DFT results

At the PBEsol level, Ga$_{2}$SeTe$_{2}$ (Cm) shows a G$_{H}$ of 17.77 GPa, a Hill Young's modulus E$_{H}$ of 43.80 GPa, a Hill-averaged Poisson ratio of 0.233, a polycrystalline longitudinal sound velocity of 3.058 km s⁻¹, a polycrystalline shear wave velocity of 1.806 km s⁻¹ and a Debye temperature (elastic) of 194.2 K.
According to MACE-MPA-0 (machine-learned potential), ordered Ni$_{5}$Al$_{0.5}$In$_{2.5}$ (Immm) has a G$_{H}$ of 44.76 GPa, a Hill Young's modulus E$_{H}$ of 120.5 GPa, a highest zone-center phonon frequency of the computed cell of 346.6 cm-1, a Ni$_{5}$Al$_{3}$–Ni$_{5}$In$_{3}$ mixing energy (Cmmm endmembers as reference) of 4.931 meV atom⁻¹, a Hill-averaged Poisson ratio of 0.346 and a polycrystalline longitudinal sound velocity of 4.648 km s⁻¹.
According to PET-MAD-S 1.6 (machine-learned potential), Sc$_{3}$ZnC (Cmcm) has a G$_{H}$ of 42.79 GPa, a Hill Young's modulus E$_{H}$ of 108.3 GPa, a Hill-averaged Poisson ratio of 0.266, a polycrystalline longitudinal sound velocity of 5.835 km s⁻¹, a polycrystalline shear wave velocity of 3.293 km s⁻¹ and a Debye temperature (elastic) of 417.2 K.
According to HISS, SrCaZnN2 (I4mm) has a G$_{H}$ of 42.60 GPa, a Hill Young's modulus E$_{H}$ of 108.9 GPa, an elastic tensor component C$_{11}$ of 146.2 GPa, an elastic tensor component C$_{12}$ of 29.72 GPa, an elastic tensor component C$_{13}$ of 47.44 GPa and an elastic tensor component C$_{33}$ of 215.0 GPa.
According to AM05, Ba$_{6}$SnGeO$_{2}$ (Fm$\bar{3}$m) has a G$_{H}$ of 27.57 GPa, a Hill Young's modulus E$_{H}$ of 67.46 GPa, a highest zone-center phonon frequency of the computed cell of 308.0 cm-1, a Hill-averaged Poisson ratio of 0.224, a polycrystalline longitudinal sound velocity of 3.739 km s⁻¹ and a polycrystalline shear wave velocity of 2.231 km s⁻¹.
According to HSE06, SrAcO$_{2}$I (I4mm) has a G$_{H}$ of 14.60 GPa, a Hill Young's modulus E$_{H}$ of 38.17 GPa, an elastic tensor component C$_{11}$ of 90.74 GPa, an elastic tensor component C$_{12}$ of 23.63 GPa, an elastic tensor component C$_{13}$ of 14.13 GPa and an elastic tensor component C$_{33}$ of 39.16 GPa.
At the SevenNet-l3i5 (machine-learned potential) level, Ba2AgO4 (I4/mmm) shows a G$_{H}$ of 35.79 GPa, a Hill Young's modulus E$_{H}$ of 92.73 GPa, an elastic tensor component C$_{11}$ of 141.5 GPa, an elastic tensor component C$_{12}$ of 51.67 GPa, an elastic tensor component C$_{13}$ of 43.47 GPa and an elastic tensor component C$_{33}$ of 122.6 GPa.
At the PET-OMat-S (machine-learned potential) level, Sr$_{2}$Mg$_{2}$Zn$_{3}$CuSi$_{4}$ (Cm) shows a G$_{H}$ of 24.63 GPa, a Hill Young's modulus E$_{H}$ of 64.28 GPa, a highest zone-center phonon frequency of the computed cell of 308.9 cm-1, a SrMgZn$_{2}$Si$_{2}$–SrMgCu$_{2}$Si$_{2}$ mixing energy (P$\bar{3}$m1 endmembers as reference) of 1.879 meV atom⁻¹, a Hill-averaged Poisson ratio of 0.305 and a polycrystalline longitudinal sound velocity of 4.597 km s⁻¹.
According to EAM (force field), Ti$_{5}$Au$_{2}$Al (I4/mmm) has a G$_{H}$ of 24.46 GPa, a Hill Young's modulus E$_{H}$ of 67.87 GPa, an elastic tensor component C$_{11}$ of 113.9 GPa, an elastic tensor component C$_{12}$ of 93.89 GPa, an elastic tensor component C$_{13}$ of 92.09 GPa and an elastic tensor component C$_{33}$ of 119.7 GPa.
At the r2SCAN level, Pt$_{4}$Ni$_{4}$Ga (I4/mmm) (remark: doubtful) shows a G$_{H}$ of 90.95 GPa, a Hill Young's modulus E$_{H}$ of 240.7 GPa, an elastic tensor component C$_{11}$ of 367.6 GPa, an elastic tensor component C$_{12}$ of 134.0 GPa, an elastic tensor component C$_{13}$ of 181.7 GPa and an elastic tensor component C$_{33}$ of 312.4 GPa.
According to PET-OMat-S (machine-learned potential), InAl4P5 (I-4) has a G$_{H}$ of 43.70 GPa, a Hill Young's modulus E$_{H}$ of 110.2 GPa, an elastic tensor component C$_{11}$ of 126.1 GPa, an elastic tensor component C$_{12}$ of 47.32 GPa, an elastic tensor component C$_{13}$ of 57.15 GPa and an elastic tensor component C$_{33}$ of 117.5 GPa.
At the PET-OMat-S (machine-learned potential) level, Lu$_{2}$S$_{2}$Te (Immm) shows a G$_{H}$ of 26.23 GPa, a Hill Young's modulus E$_{H}$ of 66.85 GPa, a Hill-averaged Poisson ratio of 0.274, a polycrystalline longitudinal sound velocity of 3.652 km s⁻¹, a polycrystalline shear wave velocity of 2.036 km s⁻¹ and a Debye temperature (elastic) of 221.2 K.
At the PET-MAD-S 1.6 (machine-learned potential) level, Y$_{2}$Pt$_{2}$Ga$_{2}$Sn (P1) shows a G$_{H}$ of 45.60 GPa, a Hill Young's modulus E$_{H}$ of 119.1 GPa, a highest zone-center phonon frequency of the computed cell of 212.4 cm-1, an Y$_{2}$Pt$_{2}$Ga$_{3}$–Y$_{2}$Pt$_{2}$Sn$_{3}$ mixing energy (C2/m endmembers as reference) of 6.972 meV atom⁻¹, a Hill-averaged Poisson ratio of 0.306 and a polycrystalline longitudinal sound velocity of 4.086 km s⁻¹.
According to rev-vdW-DF2, TaCl3Br (C2/m) has a G$_{H}$ of 9.57 GPa, a Hill Young's modulus E$_{H}$ of 24.51 GPa, a highest zone-center phonon frequency of the computed cell of 357.5 cm-1 and a Hill-averaged Poisson ratio of 0.281.
At the PET-OMat-S (machine-learned potential) level, Co$_{4}$Al$_{2}$SiGe$_{3}$ (Cm) shows a G$_{H}$ of 70.29 GPa, a Hill Young's modulus E$_{H}$ of 182.0 GPa, a highest zone-center phonon frequency of the computed cell of 385.9 cm-1, a Co$_{2}$AlSi$_{2}$–Co$_{2}$AlGe$_{2}$ mixing energy (P$\bar{3}$m1 endmembers as reference) of 6.998 meV atom⁻¹, a Hill-averaged Poisson ratio of 0.294 and a polycrystalline longitudinal sound velocity of 6.022 km s⁻¹.
According to SevenNet-l3i5 (machine-learned potential), ZrTiAs2 (P-3m1) has a G$_{H}$ of 46.52 GPa, a Hill Young's modulus E$_{H}$ of 122.0 GPa, an elastic tensor component C$_{11}$ of 145.2 GPa, an elastic tensor component C$_{12}$ of 75.11 GPa, an elastic tensor component C$_{13}$ of 95.36 GPa and an elastic tensor component C$_{33}$ of 153.6 GPa.